{"formula": "Sc2GaAs", "sg": "Cmcm, No. 63", "xc": "r2SCAN, for the best-conducting or the mean polarisation", "remark": "above a zero of ε1 at 1.11 eV that is too damped to count", "energy of the lowest plasmon for the best-conducting or the mean polarisation [eV]": 16.03}
{"formula": "ordered Mg0.25Cd0.25Zn0.5S", "sg": "I-4, No. 82", "case": "temperature: 300", "xc": "Boltzmann equation in r2SCAN+rVV10", "mean lattice thermal conductivity at 300 K by the Boltzmann equation in r2SCAN [W/(m K)]": 9.78, "lattice thermal conductivity in r2SCAN with dispersion forces at 300 K in the worst direction [W/(m K)]": 8.99, "ratio of the best direction's lattice thermal conductivity to the worst's at 300 K by the Boltzmann equation in r2SCAN": 1.13, "mean width of the phonons, as a share of their frequency, at 300 K by the Boltzmann equation in r2SCAN [%]": 1.45, "share of the lattice thermal conductivity that is tunnelling between modes at 300 K by the Boltzmann equation in r2SCAN [%]": 1.10}
{"formula": "BiInTe", "sg": "P3m1, No. 156", "xc": "r2SCAN+rVV10", "bulk modulus [GPa]": 25}
{"formula": "(1 1 2)-oriented Fe8Al2Si surface", "sg": "C2/m, No. 12", "xc": "r²SCAN", "surface energy [J/m2]": 2.13}